First-principles data

We ran DFT-PBEsol on YAu2SnAl [P4/nmm] (remark: doubtful) and found that its average DOS within approximately ±0.2 eV of the Fermi level is 0.292 states/eV per atom. We ran DFT-HSE06 on InRu$_{2}$Y$_{3}$ [P4/mmm] and found that its theoretical energy gap is 0.00 eV. When AsLiNa$_{5}$Sb [R3m] is calculated with PET-OMat-S (machine-learned potential), the ΔH$_{f}$ is -0.40 eV per atom. When ClSe$_{2}$ [C2/m] is calculated with GW (G0W0@r²SCAN), the theoretical energy gap is 1.44 eV.